MoSi2, (3 3 -2) surface, C11b structure, unreconstructed, vicinal to (110), lowest-energy edge termination in PBEsol at midway chemical potentials, whose least coordinated atom is Si with 5 neighbours, with 1 more Si atom per period than the crystal and its terraces would have
functional: r2SCAN+rVV10 on rescaled PBEsol geometries
remark: not checked against measurements
WF: 4.30 eV

W(322) slab [Im-3m], non-reconstructed, misoriented from the (211) plane
functional: PBEsol
remark: not checked against measurements
WF: 4.26 eV
lab value: W (bcc, Im-3m): work function 4.5 eV

TiN(112) slab [Fm-3m], bulk-terminated steps on Ti-terminated (111) terraces, most stable edge termination in PBEsol at chemical potentials midway between the elemental limits, lowest-coordinated atom N (CN = 3), N excess of 1.3 per step period versus bulk plus terraces
functional: RPBE on rescaled PBEsol geometries
remark: not checked against measurements
WF: 3.78 eV
lab value: TiN (Fm-3m): work function 4.6 eV

Pt(221) slab [Fm-3m], non-reconstructed, misoriented from the (111) plane
functional: PBEsol
remark: not checked against measurements
WF: 5.55 eV
lab value: Pt (Fm-3m): work function 5.32 eV (effective work function)

CoSi2 [Fm-3m], cleavage fracture on a (111) plane decorated with In_Si substitutional defects, fluorite-type structure, 2.05 In per nm² (1 per 4 primitive surface cells), charge-neutral cell, cleaved between atomic planes 1.53 Å apart, Si-terminated on both sides, In on the relaxed surface after cleavage
functional: r²SCAN
WF (of the face with In): 4.66 eV